Computed values

AuScSe2 (P3m1), +2.4% biaxial strain in the (11-20) plane
functional: PBEsol
strain along the (11-20) plane normal: -2.082 %

CaCu5-type LaNi5, -1% biaxial strain in the (0001) plane
functional: PBEsol
cell length a: 4.865 Å
unit-cell parameter c: 3.947 Å
theoretical density: 8.874 g/cc
average nearest-neighbor distance ⟨dNN⟩: 2.487 Å
shortest bond length from La to its first coordination sphere: 2.809 Å
longest La–neighbour distance in the first coordination sphere: 3.132 Å
observed: unstrained LaNi5 (CaCu5 type, P6/mmm): a = 5.017, c = 3.977 Å (298 K), density 8.3 g/cm³ (X-ray density from lattice constants)